Simulation summary

With r2SCAN+D3(BJ)-ATM+SOC, we obtain for Sr2SbAsH2 (Pm, monoclinic) a ΔE_mix vs. P21/m SrAsH and P21/m SrSbH of 20.66 meV atom⁻¹.

Calculations on Sr4SbAs3H4 (Cm) with ωB97X (remark: doubtful: it includes the strain energy of another functional's geometry) yield a ΔE_mix vs. P21/m SrAsH and P21/m SrSbH of 12.41 meV atom⁻¹.